near-interface C_O in a-SiO2/a-InGaZnO4 (model 2), 2.0 Å from interface 1 on the amorphous InGaZnO4 side by HSE06 hybrid DFT (remark: one site in one model; one charge is only metastable; the glass itself may hold the carrier; includes a wider rearrangement of the stack; an unsure charge correction; this method missed its lab check) => transition level above valence band of amorphous InGaZnO4 (+4/+3) 2.89 eV, transition level above valence band of amorphous InGaZnO4 (+4/+1) 2.63 eV
N on O's site with added H near the interface of amorphous Al2O3 on amorphous InGaZnO4, 2.7 Å into the amorphous InGaZnO4 from interface 2 by TASK (remark: one site in one model; a metastable level in HSE06; the glass itself may hold the carrier; the same calculation in HSE06 missed its lab check) => transition level above valence band of amorphous InGaZnO4 (+1/0) 0.22 eV